{"formula": "vertically stacked bilayer of ZrSSe over SnS2 (ZrSSe ordered Se-Zr-S from below) in AbC BcA stacking", "case": "registry given bottom first, anions in caps, strained to a shared lattice constant a", "xc": "HSE06 on r2SCAN+rVV10 geometries", "remark": "not checked against measurements", "VBM at Γ relative to the vacuum level above [eV]": -6.336, "contribution of layer 1 from the bottom to the valence band maximum [%]": 0.00, "contribution of layer 2 from the bottom to the valence band maximum [%]": 100, "E_CBM at M w.r.t. the vacuum above the top surface [eV]": -5.083, "projected weight of the lowest-energy conduction band state on layer 1 from the bottom [%]": 28, "projected weight of the lowest-energy conduction band state on layer 2 from the bottom [%]": 72}
{"formula": "an O vacancy near the interface of HfO2 on Ga-terminated GaAs(001)", "case": "0.1 Å into the GaAs from interface 1, the upper cation-terminated (001) face of GaAs against HfO2, total charge +1, reaction: H in the O vacancy → the vacancy + H on a nearby anion", "xc": "HISS", "remark": "one path at one site in one model; not checked against measurements", "barrier for the forward reaction [eV]": 1.70, "reverse reaction barrier [eV]": 1.28, "energy change of the reaction (products minus reactants) [eV]": 0.42}
{"formula": "copper on Ni sites in the NiAl(110) / Ta-terminated WC-type TaN(0001) coincidence interface", "case": "Γ = 1/1.51 atoms/nm², 13:20 interface supercell, twisted by 16.1°, TaN lattice strained 1.5% and -0.6%", "xc": "r2SCAN meta-GGA", "remark": "not checked against measurements; an idealized interface, with no sites tried inside the TaN", "segregation energy at the most stable site, relative to a substitutional site in bulk NiAl (negative = favorable segregation) [eV]": -0.19}
{"formula": "reaction Zr(CH3O)(MeCp)2(CH3)* + H* → Zr(CH3O)(MeCp)(CH3)* + MeCpH* on Si-terminated ZrSi2(021) (axes c < a < b)", "case": "MeCpH: 1-methylcyclopentadiene", "xc": "harmonic transition-state theory on optB88-vdW//rev-vdW-DF2", "remark": "the same calculation in rev-vdW-DF2 missed its lab check on barriers; the path may rise further; only an estimate, as no saddle converged", "lg(kf/s⁻¹) at 200 °C, site-normalised, unit coverages": -9.5, "lg(kf/s⁻¹) at 300 °C, site-normalised, unit coverages": -5.5, "lg(kf/s⁻¹) at 400 °C, site-normalised, unit coverages": -2.6, "log10(k_rev/s⁻¹) at 300 °C, per site at unit coverages": -7.5}